Task: estimate the rev-vdW-DF2 on r2SCAN+rVV10 geometries result for the reaction B-O + NH3 → B-NH2 + H-O of one molecule with one B-O bond in borophosphosilicate glass with three B and two P to 14 Si (modelled as Si28B6P4O75) (lowest found in a search over such bonds) (remark: the same calculation in r2SCAN+rVV10 missed its lab check on reaction energies; the glass is a bond-switching model).
Answer: reaction energy (from the free gas and the empty glass, negative if favourable) -0.68 eV

Task: estimate the rev-vdW-DF2 result for the reaction Ru(C2H5)Cp(CO)2* + O* → Ru(C2H4)Cp(CO)2* + OH* on Ru(10-15) (remark: this method puts whole depositions too far uphill).
Answer: reaction energy (each species adsorbed separately) -1.14 eV

Q: What does harmonic transition-state theory on RPBE//rev-vdW-DF2 give for CH3CHO_ads → CH3CO_ads + H_ads on silicon-terminated CoSi2(111)?
A: The log10 of the forward rate constant in s⁻¹ (200 °C) is 7.2, the log10 of the forward rate constant in s⁻¹ (300 °C) is 8.3, the log10 of the forward rate constant in s⁻¹ (400 °C) is 9.0, the log10 of the backward rate constant in s⁻¹ (300 °C, per site at unit coverages) is 4.5 and the log10 of the reaction probability per collision from the gas (300 °C) is -8.9.

Task: estimate the r2SCAN result for beta-gallium oxide (#12) (threefold (two tetrahedral Ga neighbors) O site).
Answer: distance from O to Ga (the 2 nearest Ga) 1.84 Å, stretching force constant between O and Ga (the 2 nearest Ga) 13.1 eV/Å², distance from O to Ga (the 3rd nearest Ga) 1.94 Å and stretching force constant between O and Ga (the 3rd nearest Ga) 6.0 eV/Å²

Task: estimate the r2SCAN result for the (Mg_Al + H_i) complex in 2H-aluminum nitride (in its lowest form at each charge) (remark: not checked against measurements).
Answer: relaxation volume (charge 0) 6.8 Å³, slope of the formation energy with tensile biaxial strain in the (001) plane (charge 0) -132 meV/%, slope of the formation energy with tensile strain under uniaxial stress along [100] (charge 0, minimum over orientations) -70 meV/% and slope of the formation energy with tensile strain under uniaxial stress along [100] (charge 0, maximum over orientations) -36 meV/%

Task: estimate the DD-RSH-CAM result for a Hf_Ga center in CuAu-I Ga0.5Al0.5As (an ordered alloy) (remark: spin-orbit coupling matters here, and is left out; less sure for a partly filled d or f shell; this method missed its lab check).
Answer: transition level above valence band (+1/0) 1.51 eV and transition level below conduction band (+1/0) 0.52 eV

Task: estimate the a mean-field microkinetic model on r2SCAN+rVV10//rev-vdW-DF2 (worse than guessing on published processes) result for thermal ALD of PtSi on Si-terminated PtSi(011) (axes b < a < c) from Pt(CH3)2(cod), then SiCl4, then H2 (doses: 10 Pa for 2 s then 100 Pa for 10 s then 100 Pa for 10 s, with 5 s purges, cod: 1,5-cyclooctadiene) (remark: this model missed its lab check; growth from the precursor alone may be false; the model has no sink for the precursor's carbon, so any that stays limits growth; some by-products' volatility is assumed; no growth of PtSi, with solid SiC favoured; that may be false, as this functional puts deposition too far uphill; not yet steady).
Answer: net Pt growth per cycle (100 °C) 0.0051 atoms/nm² and net Si growth per cycle (100 °C) 0.0050 atoms/nm²

Task: estimate the HSE06 result for a Si atom (bonded to 4 O at 1.60 to 1.64 Å; 4.7 Å into the amorphous SiO2 from the interface at the C face (000-1) of 4H-SiC) in a stack of SiO2/4H-SiC (polar faces) (remark: one small model of the interface).
Answer: intrinsic-atomic-orbital (IAO) charge of Si (ground state) 1.82 e